## oxygen vacancy with incorporated hydrogen near the interface between amorphous ZrO2 and the amorphous Al2O3 beneath it, 1.8 angstroms inside the ZrO2 (amorphous) from interface 1
r2SCAN results
remark: one site in one model; a lower structure may be missing; the passivant doesn't stay bonded at the defect; its depth differs with its charge; not checked against measurements
ΔE of the passivation reaction with H2 molecules as reference, E_F = midgap of a-ZrO2 (ΔE < 0 exothermic): 0.27 eV

## wurtzite ZnO [P63mc], K on Zn's site, charge -1, no free-carrier scattering, 1e20 defects/cm³, averaged over directions
HSE06 (partly with r2SCAN force constants) + T-matrix and Boltzmann transport results
remark: the same calculation in r2SCAN missed its lab check on dopants that give free carriers; the defect's scattering is probably a little low
κ_L (300 K, defect IFC perturbation only): 32.3 W/(m K)

## substitutional Zr on one Si site 0.5 Å below the Si-terminated (112) surface of tetragonal WSi2, zirconium relaxes away from the ideal site
rev-vdW-DF2 results
vertical offset of Zr above the highest atoms of the clean substrate: 0.43 Å
shift of Zr from its lattice site: 1.45 Å
shortest Zr–Si distance: 2.60 Å
shortest Zr–W distance: 2.84 Å
AIM atomic charge q_Zr: 1.19 e
largest host-lattice atomic displacement u_max: 0.78 Å

## Al(C2H5)2(CH3O) adsorbed on the ZrAl3(110) surface, D0₂₃ structure, Al-terminated
detailed balance with unit sticking on RPBE//rev-vdW-DF2 results
remark: the same calculation in rev-vdW-DF2 missed its lab check on binding energies; some starts fell apart, so it may be short-lived
log10 of the rate constant for desorption in s⁻¹ at 200 °C: 10.5
log10 of the rate constant for desorption in s⁻¹ at 300 °C: 11.9
log10 of the rate constant for desorption in s⁻¹ at 400 °C: 12.9

## zinc-blende GaAs [F-43m], Ag on Ga's site, net spin 1 μB at charge -1 and 0 μB at charge -2
r2SCAN results
remark: this method missed its lab check
(−/2−) CTL above the VBM: 0.48 eV
(−/2−) CTL below the CBM: 0.48 eV
experiment: GaAs (F-43m): defect level above the valence band 0.238 eV (for Ag, acceptor, second of two levels)

## gaseous NbF5(OMe2), name: (dimethyl ether)pentafluoroniobium
ωB97X-D3(BJ) results
minimum Nb–F distance between central atom and ligand: 1.836 Å
longest center-to-ligand Nb–F distance: 1.877 Å
Nb–O separation: 2.254 Å
smallest F–Nb–F bond angle: 88 deg
largest ∠F–Nb–F: 163 deg
min ∠F-Nb-O: 81 deg

## diamond-cubic germanium [Fd-3m, #227], Sb on a lattice site paired with P on a lattice site (Sb_Ge–P_Ge), net magnetization 0 μB (q = +2), 1 μB (q = +1)
HISS results
remark: one charge is never the lowest (negative U); the pair isn't bound at some charges; such barriers missed their lab check, and real ones can be far lower
classical barrier to hole trapping by the defect in charge state +1, from configuration-coordinate curves: 0.06 eV

## aqueous cleavage of the Si-N bond of Si(NH2)(OH)2-N(SiH3)2 (a cluster model of silicon nitride) by the HO2⁻ anion with its O-O bond intact, 3 additional explicit water molecules, 1 M etchant, associative mechanism
ωB97M-V/SMD//B3LYP-D4 results
remark: this method missed its lab check; in ωB97M-V/SMD it lies below a neighboring minimum, so is no barrier from that side
Gibbs free energy change at 25 °C from the separated reactants to transition state 4 (H-transfer step): 36.3 kJ/mol

## tungsten diselenide, Se PKA, 2H polytype (3 W neighbours), 150-atom box at 0 K on the r2SCAN+rVV10 lattice, knock-on aimed ~3° off one bond, into its partner, 3° from head-on at a bonded neighbour, 46° from the c axis, clearing the W atom 2.5 Å ahead by 0.1 Å, single 35.7 eV knock-on run
r2SCAN molecular dynamics results
ΔE_pot at 63.45 fs (relative to the pristine crystal): 13.15 eV
ΔE_pot at 93.94 fs (relative to the pristine crystal): 22.05 eV
ΔE_pot at 137.82 fs (relative to the pristine crystal): 26.88 eV
ΔE_pot at 208.29 fs (relative to the pristine crystal): 25.76 eV
ΔE_pot at 310.75 fs (relative to the pristine crystal): 22.03 eV
ΔE_pot at 465.52 fs (relative to the pristine crystal): 20.63 eV

## cubic tungsten [Pm-3n, #223], Be interstitial migration
r2SCAN results
remark: not checked against measurements; activation energies built on it missed their lab check
3D migration barrier: 0.32 eV

## amorphous 1:3:2 indium-gallium-zinc oxide, O atom (neighbours Ga at 1.84 Å (which has 4 O), Ga at 1.90 Å (5 O), In at 2.11 Å (5 O); 2.9 Å from the defect) at an O vacancy (charge +2; the missing O was bonded to 2 Ga and 1 Zn; nearest metals Ga at 1.9 Å, Zn at 2.6 Å, Ga at 2.6 Å, Ga at 3.3 Å and Zn at 3.4 Å)
HSE06 on r2SCAN geometries results
remark: such values missed their lab check; a learned potential made the glass
electric quadrupole coupling constant C_Q of the O-17 nucleus: 7.25 MHz
EFG asymmetry parameter η: 0.13

## amorphous 2:1:2 indium-gallium-zinc oxide, O atom (neighbours Ga at 1.84 Å (which has 4 O), Zn at 1.87 Å (3 O), Zn at 1.91 Å (4 O); 3.33 Å from the defect) at an O vacancy (charge 0; the missing O was bonded to 2 In and 1 Zn; nearest metals In at 1.9 Å, Zn at 2.3 Å, Zn at 2.6 Å, In at 2.7 Å and Zn at 3.2 Å)
HSE06 ΔSCF on r2SCAN geometries results
remark: not checked against measurements; a learned potential made the glass; it may ionize in a larger cell
oxygen 1s core-level binding energy minus its mean value in the film without defects: -0.34 eV

## Rh interstitial in a-Ta2O5, defect charge +3, E_F at mid-gap, mean over cells (lowest-energy site in each)
HSE06 on r2SCAN geometries results
remark: not checked against measurements; a learned potential made the glass
incorporation energy relative to an isolated Rh atom: -3.95 eV

## a-InGaZnO4 cooled at a rate of 3 × 10¹² K/s, O atom (bonded to 1 In, 1 Ga and 1 Zn; 3.43 Å from the defect) at an O vacancy (charge +2; the missing O was bonded to 1 In and 1 Ga; nearest metals In at 2.3 Å, Zn at 2.9 Å, Ga at 3.1 Å, In at 3.2 Å and In at 3.3 Å)
LAK on r2SCAN geometries results
remark: such values missed their lab check; a learned potential made the glass; includes a lasting rearrangement of the glass
electric quadrupole coupling constant C_Q of the O-17 nucleus: 5.35 MHz

## NH2/NH-terminated β-Si3N4(0001) (6.0 NH2 nm⁻², 6.0 NH nm⁻²), band of the less bonded N-H stretch of hydrogen-bonded NH2 bonded to Hf and Si (one mode per cell) at the reacting site after the step N-HfCl3* + NH3 → N-HfCl2(NH2)* + HCl (earlier: HfCl4 binds at N-H and loses Cl as HCl), cell covering 1.5 square nanometres
PBEsol results
remark: not checked against measurements; the product may have lower forms; rough, from few k-points
IR band intensity per simulation cell (sum over both field directions parallel to the surface): 220 km/mol

## Ga incorporated at one Si lattice site in the surface plane of CoSi2(110) with mixed Co–Si termination
RPBE on rescaled rev-vdW-DF2 geometries results
remark: the same calculation in rev-vdW-DF2 missed its lab check on pure metals
formation energy of substitutional Ga at the Si site relative to GaH3(g) − 3/2 H2(g) and Si(s): -1.07 eV
energy change on moving the impurity to this site from an equivalent site 3.8 Å below the surface: -0.54 eV